First-principles data

orthorhombic Pd3K3H7 (Pmmm, no. 47) / r2SCAN+rVV10 / ħω_p,max − ħω_p,min: 5.72 eV